First-principles data

HSE predicts that Sr2HfZrO6 [I4/m] has a calculated electronic band gap of 5.6 eV. GGA-PBEsol gives O substituting for N (next to 6 Hf) in Hf3NbN4 [Pm-3m] (1 in 16) an a-axis length of 4.464 angstrom, a mean distance between the dopant and its 6 nearest neighbours of 2.298 angstrom and a relative change in mean atomic volume of 0.039 %.